First-principles data

rev-vdW-DF2 gives the band of the antisymmetric deformation of CH3 bonded to O (6 modes per cell) at the reacting site after the step Hf-O-H* + Ti(OMe)4 → Hf-O-Ti(OMe)3* + MeOH (earlier: HfCl4 binds at O-H and loses Cl as HCl, then H2O replaces the grafted group's Cl with OH, releasing HCl (three times)) on α-cristobalite SiO2(101) with 4.9 single silanols per nm² (1.6 nm² cell) (remark: not checked against measurements; the product may have lower forms) a per-cell infrared absorption intensity for light polarized normal to the surface of 8.0 km/mol.
rev-vdW-DF2 predicts that the band of the antisymmetric stretch of H bonded to two B (the lower in wavenumber of 2 such; one mode per cell) at the reacting site after the step Si-H* + B2H6 → Si-B2H5* + H2 on Si(100)-(2×1)-H phase with all dimers doubly occupied as H–Si–Si–H (1.2 nm² cell) (remark: not checked against measurements; the product may have lower forms) has a per-cell infrared absorption intensity for light polarized normal to the surface of 39 km/mol.
rev-vdW-DF2 gives the band of the bend of OH bonded to Ga (mixed with the bend of OH bonded to two Zn; one mode per cell) at the reacting site before the step O-H* + O-SiH2(NEt2)* → (O)2SiH2* + HNEt2 (earlier: SiH2(NEt2)2 binds at O-H and loses NEt2 as HNEt2) on amorphous InGaZnO4 with 6.9 OH per nm² (1.2 nm² cell) (remark: not checked against measurements; one small patch, and a learned potential made the glass) a per-cell infrared absorption intensity for light polarized normal to the surface of 4.5 km/mol.
PBEsol gives the band of the bend of NH bonded to two Si (mixed with the antisymmetric Si-N stretch of NH bonded to two Si; the higher in wavenumber of 2 such; one mode per cell) at the reacting site before the step N-H* + N-HfCl3* → (N)2HfCl2* + HCl (earlier: HfCl4 binds at N-H and loses Cl as HCl) on β-Si3N4(0001) with 6.0 NH2/nm² and 6.0 NH/nm² (1.5 nm² cell) (remark: not checked against measurements; rough, from few k-points) an infrared intensity per cell, sum of the two in-plane polarizations of 230 km/mol.
r2SCAN+rVV10 gives the band of the Hf-O stretch of O bonded to Hf and Mo (the lower in wavenumber of 2 such; one mode per cell) at the reacting site after the step O-H* + MoO2Cl2 → O-MoO2Cl* + HCl on HfO2 (amorphous, surface OH: 6.7 nm⁻²) (1.2 nm² cell) (remark: not checked against measurements; one small patch, and a learned potential made the glass; the product may have lower forms) a per-cell infrared absorption intensity for light polarized normal to the surface of 36 km/mol.
rev-vdW-DF2 gives the band of the symmetric Ru-N stretch of N bonded to C and three Ru (mixed with the motion of the slab's own bonds; one mode per cell) at the reacting site after the step NMe2* → NMe* + CH3* (earlier: NMe2 is adsorbed alone) on bare Ru(0001) surface (1.0 nm² cell) (remark: not checked against measurements; the product may have lower forms) a per-cell infrared absorption intensity for light polarized normal to the surface of 0.0 km/mol.